Relaxed structures from a DFT study of interstitial O near the interface of amorphous HfO2 on amorphous InGa3Zn2O8

They can include metastable forms and reference structures, such as a clean host or a free molecule. Learned potentials proposed many of the starting structures, and made any amorphous part.

A periodic cell (Ga60Hf80In20O321Zn40, charge -1, net moment 1 μB), relaxed in HSE06:
521
Lattice="11 11 0 -11 11 0 0 0 25.96" pbc="T T T"
O -4.74 8.395 0.001
O 6.26 8.402 0.018
Ga 0.847 4.857 0.166
Ga 0.852 15.854 0.162
O 0.638 1.366 0.405
O 0.615 12.313 0.36
Ga -9.205 9.354 0.574
Ga 1.793 9.354 0.56
O 4.499 5.75 0.734
O -6.685 10.996 0.655
O 4.3 10.97 0.658
O 4.489 16.756 0.739
O 0.533 19.036 0.798
O -0.74 5.848 0.941
O 0.464 8.101 0.852
O 3.424 8.45 0.909
O -7.562 8.465 0.926
O -0.744 16.838 0.931
Zn -6.241 12.899 0.992
Zn 4.767 12.878 0.979
In -1.254 2.458 1.12
In -1.255 13.416 1.088
O -3.305 9.966 1.288
O 7.698 9.977 1.296
O 1.804 5.512 1.656
O -3.839 5.842 1.694
Zn -3.725 11.842 1.69
Zn 7.291 11.865 1.7
O 1.813 16.489 1.664
O -3.82 16.841 1.709
Zn -3.937 7.965 1.767
Zn 7.075 7.958 1.778
In -1.229 9.79 1.822
In 9.755 9.831 1.831
O -10.034 10.366 1.927
O 1.044 10.364 1.953
Ga -6.515 9.767 2.084
Ga 4.5 9.761 2.091
Ga 1.393 12.258 2.116
O -4.774 13.608 2.137
O 6.226 13.603 2.128
Zn -5.3 15.574 2.1
Zn 5.686 15.564 2.075
Ga -9.61 12.292 2.154
O -7.863 13.044 2.175
O 3.139 12.989 2.155
Ga 0.505 17.763 2.25
Ga 0.486 6.765 2.263
O -2.005 7.78 2.345
O -1.978 18.786 2.335
O 0.573 3.032 2.423
In 3.453 6.761 2.445
O 0.568 13.975 2.364
Ga -2.143 5.629 2.547
O -1.656 11.834 2.473
O 9.323 11.883 2.484
O -2.076 14.719 2.547
Ga -2.098 16.611 2.524
In 3.453 17.732 2.516
O -2.096 3.743 2.582
Zn 2.591 3.853 2.705
Zn 2.588 14.806 2.655
O -5.782 8.06 2.866
O 5.214 8.069 2.855
O -5.251 11.043 3.004
O 5.768 11.044 2.989
O 1.709 7.83 3.141
O 1.695 18.867 3.124
O 4.197 15.818 3.344
O 4.21 4.914 3.37
O -7.734 10.213 3.376
O 3.337 10.144 3.471
O -0.391 16.759 3.532
O -0.445 5.808 3.564
Zn -3.426 13.862 3.61
Zn 7.532 13.899 3.626
Ga 1.508 9.63 3.743
Ga -9.537 9.669 3.712
Zn -6.991 12.009 3.693
Zn 4.039 11.992 3.681
Ga 0.137 4.079 3.916
Ga 0.123 15.014 3.855
O -0.679 9.61 3.964
O -0.751 20.659 3.965
O -9.84 11.746 4.08
O 1.175 11.726 4.096
O -2.9 6.097 4.283
O -2.796 17.056 4.287
In -1.924 7.942 4.504
Ga -4.263 10.692 4.486
Ga 6.746 10.653 4.47
In -0.909 11.752 4.503
In 10.081 11.799 4.518
In -1.96 18.971 4.492
O 1.879 4.317 4.563
O 1.856 15.085 4.557
Ga -5.452 7.922 4.694
Ga 5.426 7.879 4.711
O -3.843 8.941 4.674
O 7.084 8.883 4.669
O 3.311 17.694 4.838
O 3.482 6.916 4.889
O -2.968 11.982 4.942
O 8.024 11.966 4.96
O -0.788 13.923 5.022
O -4.424 14.598 5.03
O 6.543 14.642 5.04
O -0.706 2.944 5.085
Ga 3.401 15.897 5.149
Ga 3.447 5.074 5.166
O -7.342 12.929 5.287
O 3.721 12.927 5.268
Ga -3.779 16.199 5.534
Ga -3.836 5.243 5.585
O 1.625 9.272 5.602
O 1.559 20.28 5.551
O 5.909 6.446 5.712
O -5.088 6.563 5.838
O -6.624 8.798 5.887
O 5.897 11.21 5.999
O -5.122 11.298 6.008
In 1.934 12.244 6.003
Ga 2.69 18.939 5.987
In -9.097 12.175 6.061
Zn -5.944 13.915 6.113
Ga 2.778 8.011 6.17
Zn 5.123 13.849 6.154
O 4.586 8.688 6.354
O -1.254 18.891 6.441
O -1.249 7.853 6.464
O -0.18 0.297 6.557
O -0.254 11.261 6.562
Zn 0.038 9.271 6.715
Zn 0.034 20.3 6.73
O 4.066 4.53 6.834
Ga 7.487 12.043 6.797
Ga -3.52 12.137 6.765
Ga -0.546 14.368 6.781
O 4.09 15.444 6.809
Ga -0.468 3.343 6.863
Ga -6.278 10.262 6.954
Ga 4.762 10.365 7.135
O -2.921 5.05 7.183
O -0.343 5.095 7.315
O 1.035 13.573 7.319
O -0.466 16.108 7.268
O -3.054 16.195 7.251
O 1.103 2.536 7.422
Zn 5.699 7.236 7.416
O -7.912 10.967 7.426
O 3.051 11.008 7.386
Zn -5.301 7.466 7.509
O -4.64 13.4 7.51
O -1.845 2.277 7.608
Ga -1.773 6.496 7.62
O -1.922 13.308 7.555
O 6.372 13.295 7.562
Ga -1.882 17.62 7.611
O 2.059 18.398 7.645
O 2.099 7.378 7.748
O 8.363 10.722 7.808
O -2.782 10.791 7.883
O -5.176 9.37 8.074
O 7.436 7.648 8.225
Ga -1.111 11.625 8.187
Ga 9.978 11.615 8.234
Zn 0.906 16.897 8.237
O -3.397 7.379 8.342
Zn 1.01 5.819 8.374
O 5.819 10.4 8.621
In -3.244 3.569 8.661
O 0.478 9.756 8.66
In -3.268 14.647 8.687
Ga 4.282 15.646 8.716
O 0.478 20.853 8.698
Ga 4.219 4.702 8.778
Ga -3.422 9.215 8.786
O -6.425 6.585 8.878
O 4.592 6.676 8.892
Ga 7.48 9.4 8.873
Ga 2.24 10.337 8.905
Ga -8.696 10.36 8.985
Zn 1.807 13.653 9.011
Zn -5.552 12.773 9.07
Zn 1.887 2.565 9.154
O -0.68 6.825 9.229
Zn 5.499 12.547 9.19
O -7.162 13.912 9.215
O 3.8 13.876 9.153
O -0.791 17.894 9.181
Ga 2.849 18.318 9.389
Ga 2.908 7.385 9.49
O -7.552 9.065 9.618
O 3.509 9.184 9.574
O -4.971 15.642 9.558
O 6.073 15.571 9.553
O 2.338 16.448 9.565
O 2.472 5.432 9.673
Ga -0.192 8.631 10.006
O 1.977 11.773 9.976
O -1.076 11.983 9.993
Ga -0.236 19.723 10.031
O -1.962 9.231 10.068
O 8.978 9.302 10.145
O -8.895 11.775 10.103
O 9.952 11.949 10.068
O 7.23 13.014 10.073
O -3.851 13.086 10.076
In -4.576 6.564 10.173
In 6.333 6.624 10.226
O -6.179 11.405 10.177
O -4.48 8.792 10.439
O -2.112 15.174 10.416
O -2.133 4.167 10.457
O 6.448 8.818 10.489
O 1.425 7.83 10.638
O 1.321 18.793 10.597
O 0.922 3.205 10.673
Ga -1.391 5.858 10.695
Ga -6.098 9.666 10.654
Ga 4.9 9.899 10.679
Ga -1.418 16.872 10.656
O 4.845 11.72 10.782
O 1.152 14.146 10.752
Ga 8.349 11.91 11.025
Ga -2.681 11.961 10.957
Zn 0.485 11.411 11.105
O -2.791 6.835 11.226
Zn -10.423 11.51 11.182
In 3.318 13.008 11.216
O -2.832 17.849 11.169
In -7.194 12.764 11.389
Ga 1.85 15.82 11.367
Ga 1.848 4.646 11.453
Zn 7.211 14.45 11.524
Zn -3.766 14.443 11.615
O 0.015 5.373 11.738
Ga -2.966 8.794 11.655
Ga 7.971 8.786 11.693
O 3.537 15.041 11.685
O -0.009 16.318 11.687
O 3.557 3.842 11.774
O -5.838 6.673 11.843
O 0.107 9.574 11.847
O 5.048 6.627 11.867
O 0.146 20.625 11.864
In -0.762 3.156 12.022
In -0.68 14.149 12.034
O -3.169 10.66 12.127
O 7.726 10.663 12.217
O -6.395 9.394 12.402
O 4.554 9.372 12.388
O -2.537 13.126 12.431
Ga 4.701 5.007 12.544
Ga 1.168 8.03 12.519
O 8.337 13.094 12.504
Ga 4.735 16.075 12.515
Ga 1.144 19.033 12.486
O -5.302 12.385 12.572
O -0.037 1.311 12.843
O 0.032 12.272 12.784
O 2.129 17.322 12.82
O 2.147 6.315 12.88
O -8.218 11.864 12.924
O 2.863 11.968 12.945
O 6.217 15.1 12.958
O -4.718 15.206 13.028
Zn -5.24 8.033 13.194
Zn 5.686 8.019 13.185
O 1.305 3.722 13.298
O 7.593 8.207 13.369
O -3.352 8.266 13.357
Zn -0.698 10.435 13.407
O 1.27 14.698 13.351
O -0.397 18.405 13.399
O -0.362 7.424 13.463
Zn 10.4 10.421 13.465
Zn 3.478 10.223 13.623
Zn -7.505 10.176 13.664
O -1.273 4.196 13.819
O -1.285 15.22 13.817
Hf 0.271 5.525 13.877
Hf 0.268 16.518 13.866
Hf -3.715 11.876 13.996
Hf 1.558 1.935 14.08
O 2.133 8.631 14.074
Hf 7.417 11.8 14.088
Hf 1.55 12.909 14.102
O 2.121 19.614 14.054
O 4.287 5.228 14.394
O 4.323 16.259 14.364
Zn -2.055 7.481 14.537
Zn -2.08 18.433 14.533
O -2.138 10.753 14.648
Hf 3.177 6.913 14.725
O 8.938 10.688 14.726
O 5.726 13.024 14.712
Hf 3.188 17.928 14.711
O -5.301 13.106 14.847
O 4.928 7.924 14.975
O -6.069 7.95 14.952
O 0.487 10.784 15.041
Hf 5.755 15.016 15.03
O -10.45 10.817 15.072
Hf -5.227 15.084 15.085
O 6.12 10.617 15.271
O -4.903 10.651 15.273
O 8.459 13.132 15.338
O -2.588 13.19 15.298
O 1.665 5.656 15.395
O 1.673 16.682 15.367
O 3.287 10.593 15.522
O -8.015 13.395 15.514
O 3.009 13.433 15.509
O -3.66 5.052 15.589
O -0.918 5.944 15.628
O -7.692 10.551 15.551
O -3.642 16.12 15.641
O -0.908 16.96 15.614
O 0.363 2.243 15.713
O 0.368 13.187 15.748
Hf -1.847 4.081 15.812
Hf -1.859 15.089 15.811
Hf -1.127 11.853 16.045
O -3.048 7.916 16.15
Hf 1.556 9.47 16.13
Hf 9.945 11.86 16.097
Hf 4.591 11.993 16.109
Hf -9.421 9.465 16.161
Hf -6.416 11.981 16.152
O -3.033 18.921 16.156
Hf -4.84 8.886 16.42
Hf 6.165 8.86 16.428
O 2.689 7.68 16.611
O 2.714 18.684 16.601
O -0.013 8.117 16.72
O 0.002 19.115 16.718
O 5.412 14.949 17.02
Hf 1.806 2.993 17.144
O -0.046 4.119 17.081
Hf 0.677 6.212 17.088
Hf 1.804 13.981 17.142
O -5.576 15.014 17.078
O -0.046 15.123 17.054
Hf 0.678 17.205 17.072
O -5.515 7.198 17.547
O -0.949 10.398 17.463
O 10.104 10.391 17.494
O 5.489 7.188 17.566
O -5.062 12.223 17.638
O 5.93 12.206 17.613
O -2.56 4.277 17.72
Hf -1.881 8.5 17.743
O -2.552 15.286 17.736
Hf -1.865 19.505 17.742
Hf -4.157 5.618 17.797
O -1.49 12.855 17.848
Hf -4.147 16.624 17.838
O -1.48 1.838 17.879
O -6.074 9.727 17.912
O -3.537 9.689 17.912
O 4.931 9.705 17.919
O 7.479 9.697 17.908
O -8.852 10.092 17.908
O 2.134 10.103 17.879
O -7.508 12.9 17.905
O 3.481 12.882 17.892
O 2.171 4.823 18.022
O 2.168 15.82 18.008
Hf -7.312 8.084 18.434
Hf 3.678 8.076 18.433
O 1.041 1.759 18.534
O 1.028 12.771 18.556
O -2.767 6.841 18.678
O -2.75 17.861 18.694
Hf 5.264 13.839 18.794
Hf -5.728 13.852 18.815
Hf -0.955 3.648 18.91
O -0.248 5.761 18.923
Hf -0.949 14.655 18.9
O -0.241 16.769 18.913
O 1.653 7.509 18.997
O 1.665 18.518 18.992
Hf -4.596 10.947 19.222
Hf 6.395 10.936 19.212
Hf -0.925 11.443 19.205
Hf 10.07 11.42 19.245
Hf -8.331 11.505 19.32
Hf 2.661 11.493 19.306
O 6.077 15.755 19.417
O -0.874 8.429 19.544
O -4.891 15.75 19.475
O -0.859 19.448 19.548
O 3.832 6.443 19.672
O 3.833 17.442 19.659
O -4.095 13.097 19.812
O 6.898 13.096 19.797
Hf 1.773 5.617 19.922
Hf 1.776 16.622 19.911
O -6.382 11.939 19.998
O 4.615 11.931 19.984
O -7.735 9.419 20.096
O 3.251 9.417 20.085
O -2.628 10.809 20.1
O 8.354 10.81 20.112
O -10.226 10.793 20.179
O 0.76 10.783 20.16
O 0.726 3.889 20.326
O -2.148 4.524 20.282
O 0.732 14.899 20.323
O -2.129 15.536 20.288
O -1.129 2.074 20.449
Hf -1.549 6.505 20.444
O -1.131 13.083 20.431
O -6.816 14.45 20.445
O 4.189 14.442 20.434
Hf -1.537 17.517 20.448
Hf 0.951 8.772 20.51
Hf 0.97 19.776 20.507
O -4.86 9.762 20.931
O 6.132 9.753 20.926
O -8.643 12.607 21.131
O 2.357 12.597 21.124
Hf 4.726 5.333 21.194
Hf 4.724 16.329 21.175
O 0.398 6.792 21.276
O -2.951 7.693 21.319
Hf -3.428 14.298 21.273
Hf 7.57 14.276 21.277
O 0.408 17.802 21.268
O -2.943 18.698 21.329
Hf 0.553 2.28 21.532
Hf 0.553 13.28 21.512
O 2.648 5.6 21.749
O 2.651 16.603 21.74
Hf -2.895 9.638 21.79
Hf 8.093 9.641 21.801
Hf -6.629 9.058 21.872
Hf 4.363 9.055 21.86
O -0.73 9.463 21.935
O -0.743 20.488 21.93
O -4.385 4.921 21.98
O -5.721 7.19 22.002
O 5.279 7.194 22.012
Hf -6.799 13.012 22.003
Hf 4.199 13.007 21.992
O -4.382 15.928 22.012
O 2.272 8.445 22.141
O 2.279 19.448 22.146
O -1.888 5.731 22.494
O -6.773 10.971 22.533
O 4.229 10.967 22.527
O -4.791 13.167 22.508
O 6.21 13.155 22.509
O -1.876 16.739 22.5
O -2.317 2.81 22.909
Hf -3.786 6.697 22.946
O -2.319 13.816 22.904
O -6.78 14.976 22.907
O 4.219 14.969 22.898
Hf -3.774 17.698 22.956
O 0.466 3.461 23.129
Hf 1.622 6.777 23.072
O 0.465 14.456 23.116
Hf 1.624 17.777 23.068
O 0.424 0.932 23.244
O 0.427 11.927 23.224
O -3.846 8.734 23.455
O 7.153 8.736 23.47
O -2.332 10.75 23.48
O 8.661 10.754 23.495
Hf -0.344 10.149 23.738
Hf -0.351 21.152 23.738
Hf -1.342 4.357 23.837
Hf -1.337 15.353 23.836
O 0.335 8.211 23.984
O -6.742 8.926 24.021
O 4.262 8.926 24.012
O -7.842 12.712 24.029
O 3.159 12.706 24.021
O 0.318 19.21 23.956
O 3.085 6.366 24.411
Hf -3.911 13.224 24.401
Hf 7.095 13.222 24.406
O 3.086 17.363 24.406
O 0.286 5.793 24.497
O -5.235 5.974 24.464
O 5.771 5.976 24.471
O 0.293 16.79 24.493
Hf -7.08 10.861 24.567
Hf 3.922 10.86 24.56
Hf 1.265 2.178 24.677
O -2.573 6.684 24.745
O -4.915 11.325 24.684
O 6.081 11.326 24.699
Hf 1.261 13.174 24.659
Hf 4.128 4.494 24.785
Hf 4.128 15.491 24.774
O -2.575 17.68 24.753
O -2.991 3.978 24.996
O -9.073 10.306 24.986
O 1.932 10.293 24.969
O -2.983 14.971 25.003
Hf -3.516 9.942 25.122
Hf 7.486 9.946 25.135
Hf -0.825 7.36 25.391
Hf -6.399 7.458 25.379
Hf 4.615 7.463 25.358
O -5.588 14.021 25.405
O 5.41 14.018 25.404
Hf -0.819 18.362 25.385
O -0.349 3.502 25.528
O 2.311 3.833 25.46
O -1.41 9.422 25.492
O -0.337 14.492 25.518
O 2.315 14.823 25.458
O -1.399 20.422 25.506
Zn -3.799 5.518 25.788
Zn -3.791 16.509 25.799
O -2.792 12.339 25.888
O 8.22 12.351 25.89
